DFT results

transition-state theory on HSE06-D3(BJ)//r²SCAN+rVV10 gives the etch step (*O)3Si(OH) + H2O(g) + H2O(g) → (*O)2Si(OH)2 + *OH + H2O(g) (H2O breaking the Si-O back bond, with a second H2O as the proton's relay) on NH2-terminated α-cristobalite SiO2(101) at 4.9 NH2 nm⁻² (1.63 nm² slab model) (remark: r2SCAN+rVV10 missed its lab check on barriers; a lower path may exist; the surface is metastable, as it has a lower form) a log₁₀ of the surface reaction rate constant k (s⁻¹) from the adsorbed state at 25 °C of -17.3, a log₁₀ of the surface reaction rate constant k (s⁻¹) from the adsorbed state at 250 °C of -5.0 and a log₁₀ of the surface reaction rate constant k (s⁻¹) from the adsorbed state at 600 °C of 1.5.